{"compound": "PbMn5Br12", "space_group": "C2/m", "method": "r2SCAN+U+rVV10", "field gradient Vzz (Pb) [×10²¹ V/m²]": 5.25, "field gradient's asymmetry (Pb)": 0.01}
{"compound": "Al₄CuPt₃Th₂", "space_group": "P4̄m2", "method": "r²SCAN", "nearest neighbours (Pt–Al) [Å]": 2.48, "nearest neighbours (Cu–Al) [Å]": 2.49, "nearest neighbours (Th–Pt) [Å]": 3.27}